Computed values

Al1 In2 N3 (P-3m1) / LDA / cell volume per atom 10.8 Å3/atom
ordered In0.5Al0.5Sb (P3m1), biaxial ε∥ = -1%, (0001) plane / PBEsol / cell volume per atom 31.1 Å3/atom
SnGeSi2O8 (Imm2) / PBEsol / total (electronic + ionic) dielectric constant 29.3
S (P3121) / PBEsol / electron effective mass m* 1.39 m_e